Calculations on a Ge-on-Al substitution in Ag<sub>2</sub>AlTeSe<sub>4</sub> (P1) (1 of 4 replaced) with DFT (r2SCAN) yield a length of lattice vector a of 6.260 angstrom, a b of 6.589 angstrom, a lattice constant c of 6.604 angstrom, an average distance from the dopant site to its 4 nearest neighbors of 2.390 angstrom and an atomic volume change ΔΩ/Ω<sub>0</sub> of 1.735 %.
Calculations on a (010) slab of ordered Zr<sub>0.75</sub>Ti<sub>0.25</sub>O<sub>2</sub> (Cmmm) (t<sub>film</sub> = 10.2 Å) with r2SCAN+D3(BJ)-ATM yield an electron affinity χ of 5.01 eV.
With DFT (r2SCAN), we obtain for a thin film exposing the (001) face of Pt<sub>3</sub>AgCu<sub>8</sub> (around 13 Å thick, {111} surface in the parent cubic setting, substitutional Co on the outermost Cu sites) a total magnetic moment per atom of 0.37 μB per atom.
With OFR2, we obtain for ordered GeSe<sub>0.5</sub>Te<sub>0.5</sub> (Pmc2<sub>1</sub>) an effective mass of electrons of 0.23 m0.
With hybrid DFT (HSE06), we obtain for a K-on-Ta substitution in θ-TaN (P-6m2) (1 of 18 replaced) an energy of substitution of 8.49 eV.
With DFT (r2SCAN), we obtain for a neutral Cu interstitial in K<sub>2</sub>TiWN<sub>4</sub> (I-4) (supercell of 40 atoms) a maximum host-atom displacement Δr<sub>max</sub> of 0.666 angstrom.
Calculations on a neutral vacant Se site in Sc<sub>3</sub>Se (Pnma) (supercell of 32 atoms) with SCAN+rVV10 yield a density of electronic states g(E) within roughly 0.4 eV on either side of the Fermi level of 1.042 states/eV per atom.
Calculations on a thin film exposing the (100) face of Rh<sub>3</sub>Sn<sub>4</sub> (thickness ≈ 12 Å, Cu substituted for the outermost Rh) with hybrid DFT (HSE06) yield a vacuum work function of 4.28 eV.
With DFT (r2SCAN), we obtain for Mo substituting for Zr in Mg3ZrCu4 (R-3m) (1 in 4) a length of lattice vector a of 4.423 angstrom, a lattice constant c of 21.92 angstrom, an average distance from the dopant site to its 8 nearest neighbors of 2.594 angstrom and an atomic volume change ΔΩ/Ω<sub>0</sub> of -1.771 %.
With hybrid DFT (HSE06), we obtain for wurtzite InN (P63mc) a calculated maximum gap around the Fermi energy of 0.694 eV and a calculated energy separation between the highest filled and lowest empty states of 0.694 eV. As measured, it has a band gap of 0.67 eV (wurtzite, 300 K).
Calculations on a thin film exposing the (110) face of ScPtAgIn (thickness ≈ 12 Å, Hg substituted for the outermost Ag) with MS0 (remark: doubtful) yield a density of electronic states g(E) within roughly 0.2 eV on either side of the Fermi level of 0.447 states/eV per atom.
Calculations on a (11-20) slab of KAsSeO<sub>6</sub> (P312) (t<sub>film</sub> = 4.8 Å) with HSE12s yield an ionization potential of 8.23 eV.